Computed values

According to HSE06 with r2SCAN's spin-orbit shift, WTe2 on MoS2 has a calculated E_g(MoS2) of 2.07 eV and a calculated E_g(WTe2) of 1.14 eV.
At the r2SCAN level, ZrGe (Pnma) shows a calculated density of 7.23 g cm⁻³, an energy above the convex hull of competing phases of -27 meV per atom, a cohesion energy of 5.65 eV atom⁻¹ and a DOS(E_F) of 0.17 per eV per atom.
According to r2SCAN+rVV10, the hexagonal MoS2(0001)/triclinic Mg2V2O7(001) interface has a work of interfacial separation of 0.280 J/m2, a minimum interfacial distance of 2.86 Å and an interface dipole barrier of -0.0252 eV.
At the r2SCAN+rVV10 level, Mo(110) on Mo2C(111) (ζ-Fe2N structure) shows a work of separation (WoS) of 4.38 J/m2, a work of adhesion (limited to the metal's work of cohesion) of 4.38 J/m2, a wetting angle of 72.6 deg and an interfacial separation of 1.69 Å.
At the r2SCAN+rVV10 level, Pna21 BiInO3(110) on F-43m ZnTe(100), fit 2 shows a work of interfacial separation of 0.889 J/m2, a minimum interfacial distance of 1.84 Å and an interface dipole barrier of -1.99 eV.
At the r2SCAN+rVV10 with HSE06 band edges level, the TiO2(101) [I4_1/amd]/brownmillerite Ca2Al2O5(010) interface shows an E_v(TiO2) - E_v(Ca2Al2O5) of -0.858 eV and an E_c(TiO2) - E_c(Ca2Al2O5) of -2.55 eV.
At the r2SCAN+rVV10 level, the CrSi2-type NbGe2(10-11)/hexagonal Ru(10-11) interface shows a work of interfacial separation of 4.48 J/m2, a minimum interfacial distance of 2.43 Å and a contact potential difference Φ(NbGe2) − Φ(Ru) of -0.486 eV.
At the r2SCAN level, the a-SiO2/a-HfO2 heterostructure with a ternary oxide interlayer of 75 cation% Gd and 25 cation% Dy (remark: a learned potential made the glass) shows a threshold voltage shift of -0.475 V, an additional thickness of 2.65 Å and a per-cation energy referenced to the corresponding crystalline oxide of -0.159 eV.
At the a dielectric-dependent hybrid+SOC level, the AgTaO3–SrSnO3 heterointerface, (001) orientation, at the in-plane lattice constant of SrHf0.5Ge0.5O3 (remark: this method failed a lab check: barrier for electrons) shows an E_c(SrSnO3) - E_c(AgTaO3) of 0.0539 eV.
According to r2SCAN+rVV10 with HSE06 band edges, a Mo(110) coating on LiCl(001) (rock salt type) has an n-SBH of 3.18 eV.
According to r2SCAN+rVV10 with HSE06 band edges, Fm-3m KF(100) on P31c Si3N4(10-10) has an E_v(KF) - E_v(Si3N4) of -3.01 eV and an E_c(KF) - E_c(Si3N4) of -0.752 eV.
At the r2SCAN+rVV10 level, Zn(OH)2 (P2_12_12_1, no. 19) shows a bulk modulus K of 50 GPa.
At the HSE06 with r2SCAN's spin-orbit shift level, WSi2N4 on BiITe shows a calculated E_g(BiITe) of 1.17 eV and a calculated E_g(WSi2N4) of 2.73 eV.
At the r2SCAN+rVV10 with HSE06 band edges level, R-3m Bi2Te2Se(0001) on P41212 TeO2(110) shows an E_v(Bi2Te2Se) - E_v(TeO2) of 0.501 eV and an E_c(Bi2Te2Se) - E_c(TeO2) of -3.33 eV.
At the r2SCAN+rVV10 with HSE06 band edges level, the tetragonal ZnSiAs2(100)/layered perovskite Ca3Ti2O7(100) interface shows an E_v(ZnSiAs2) - E_v(Ca3Ti2O7) of 3.33 eV and an E_c(ZnSiAs2) - E_c(Ca3Ti2O7) of 0.987 eV.
According to r2SCAN+rVV10 with HSE06 band edges, the hexagonal ZnO(11-20)/rhombohedral CaCO3(10-11) interface has an E_v(ZnO) - E_v(CaCO3) of 0.744 eV and an E_c(ZnO) - E_c(CaCO3) of -3.87 eV.
At the r2SCAN+rVV10 with HSE06 band edges level, F-43m AlP(111)A on P-3m1 SrMg2As2(0001), fit 2 shows an E_v(AlP) - E_v(SrMg2As2) of -0.120 eV and an E_c(AlP) - E_c(SrMg2As2) of 0.287 eV.
According to r2SCAN+rVV10, the bct In(110)/monoclinic Pd7Se2(10-1) interface has a work of interfacial separation of 2.62 J/m2, a minimum interfacial distance of 2.61 Å and a contact potential difference Φ(In) − Φ(Pd7Se2) of -0.914 eV.
According to r2SCAN+rVV10, the orthorhombic ScAlN2(100) [wurtzite (11-20)]/orthorhombic AgCu2PS4(110) interface has a work of interfacial separation of 1.14 J/m2, a minimum interfacial distance of 1.84 Å and an interface dipole barrier of -1.59 eV.
At the r2SCAN+rVV10 level, a Ga(010) coating on NaF(001) (rock salt type) shows an interfacial separation of 3.38 Å.
According to r2SCAN+rVV10 with HSE06 band edges, Fm-3m PbSe(110) on Pca21 ZrO2(110) has an E_v(PbSe) - E_v(ZrO2) of 3.00 eV and an E_c(PbSe) - E_c(ZrO2) of -2.19 eV.
According to r2SCAN+rVV10 with HSE06 band edges, the monoclinic ZrS3(001)/orthorhombic K2SO4(010) interface has an E_v(ZrS3) - E_v(K2SO4) of 0.983 eV and an E_c(ZrS3) - E_c(K2SO4) of -4.63 eV.
At the r2SCAN+rVV10 with HSE06 band edges level, a cubic CoSi2(110) contact on cubic TiPtGe(110) (remark: this method failed a lab check: a barrier's change between two metals on one substrate) shows an n-SBH of 0.897 eV and a p-SBH of 0.607 eV.
According to r2SCAN+rVV10 with HSE06 band edges, the rhombohedral Sr3P2O8(01-12)/C-type Lu2O3(110) interface has an E_v(Sr3P2O8) - E_v(Lu2O3) of -1.02 eV and an E_c(Sr3P2O8) - E_c(Lu2O3) of 0.801 eV.
According to r2SCAN+rVV10, Rh2CdSi (P4/mmm, no. 123) (partner: Cu(111), face: (1 0 2)) has a work of adhesion to Cu(111) (r2SCAN+rVV10) of 3.06 J/m2.
At the r2SCAN+rVV10 level, the CuAu-I-type MnPt(001)/face-centered cubic Ag(100) interface shows a work of interfacial separation of 3.30 J/m2, a minimum interfacial distance of 2.86 Å and a contact potential difference Φ(MnPt) − Φ(Ag) of 0.853 eV.
At the r2SCAN level, a Ru/CdSe(0001) Schottky junction shows a specific interface energy γ_i of 1.49 J/m2.
According to r2SCAN+rVV10 with HSE06 band edges, the orthorhombic InGaN2(100) [wurtzite (11-20)]/hexagonal ZnO(11-20) interface, fit 2 has an E_v(InGaN2) - E_v(ZnO) of 1.01 eV and an E_c(InGaN2) - E_c(ZnO) of 0.0812 eV.
According to a dielectric-dependent hybrid+SOC, the BaxPb1−xSnO3 (x = 0.5)–YInO3 heterointerface, (001) orientation, at the in-plane lattice constant of YInO3 (remark: this method failed a lab check: barrier for electrons) has an E_c(YInO3) - E_c(Ba0.5Pb0.5SnO3) of 1.70 eV.
At the r2SCAN+rVV10 level, Im-3m Ta(111) on P-3m1 AgScSe2(10-12) shows a minimum interfacial distance of 2.51 Å and an interface dipole barrier of -0.499 eV.
At the r2SCAN+rVV10 level, the face-centered cubic Pt(110)/orthorhombic TiP2S6(100) interface (remark: this method failed a lab check: work of separation) shows a work of interfacial separation of 1.80 J/m2.
At the r2SCAN+rVV10 with HSE06 band edges level, P-6m2 LiPd(10-11) on Pm-3m LaAlO3(110) (remark: this method failed a lab check: a barrier's change between two metals on one substrate) shows an n-SBH of 0.903 eV and a p-SBH of 3.97 eV.